ScInO3 in R3c, #161 | MACE-MPA-0 (machine-learned potential) | volume: 12.6 Å3/atom